Simulation summary

monoclinic HfO2 (-111) surface after fluorination (18.3 × 10¹⁴ F atoms/cm²), surface Hf atom (bonded to 5 F and 3 O; 2.1 Å below the adsorbate-free surface's top heavy atom) beside reacted HfI4 (split into HfI3 (on F) and I (on Hf)), coverage 0.76 × 10¹⁴ cm⁻²; r2SCAN ΔSCF on r2SCAN+rVV10 geometries (remark: its lab check passed, but had no case like this; the surface is metastable, as it has a lower form; its calibration, in a metal, may not carry over; other products may be lower; less sure for a transition metal in a compound); core-level Hf 4f7/2 binding energy (from the vacuum level of the adsorbate-free surface, calibrated to one measured line): 24.23 eV